{"compound": "Σ11 (113)[1-10] symmetric tilt grain boundary of CaF2-structured CoSi2 with substitutional Cu on Co sites", "system": "boundary loaded with 2.13 solute atoms per nm²", "method": "PBEsol + Landauer transport", "remark": "the same calculation in r2SCAN missed its lab check on pure metals' clean boundaries; the solute hardly binds there; the solute's site lies off the boundary plane; may not be converged", "specific resistance added to the clean boundary's [fΩ m²]": -0.22, "specific resistance [fΩ m²]": 1.65, "mean electron reflection probability [%]": 57.2, "Landauer conductance per area [×10¹⁵ S/m²]": 0.3470}